Compound	Space group	Functional	Magnetic moment per atom [Bohr magnetons per atom]
TiPtGa	P6<sub>3</sub>/mmc	DFT (r2SCAN)	0.0
ZrRh3	P63/mmc	DFT (r2SCAN)	0.0